Computed values

compound  system  theory  remark  binding energy (positive if bound) relative to interstitial H 4.3 Å into the β-Ga2O3 (Fermi level at mid-gap of β-Ga2O3) [eV]
an O vacancy with added H near the interface of amorphous Al2O3 on β-Ga2O3(-201)  0.7 Å into the amorphous Al2O3 from interface 2  hybrid DFT (HSE06)  one site in one model; a lower structure may be missing; the passivant doesn't stay bonded at the defect; binding against interstitial H probably comes from the glass's unlike sites, not an attraction; its depth differs with its charge; not checked against measurements  1.12